Simulation summary

SrBi2O6 in P-31m, gap: HSE06, wavelength: 589, thickness: 500 | an independent-particle absorption spectrum with spin-orbit coupling (r²SCAN, with HSE06's shift) | calculated absorption onset relative to the band gap with spin–orbit coupling 0.24 eV | n(589 nm) with SOC 2.10 | birefringence at 589 nm with SOC 0.085